First-principles data

[DFT (PBEsol)] LuMgNO (space group P4/mmm): ΔE_f = -2.23 eV/atom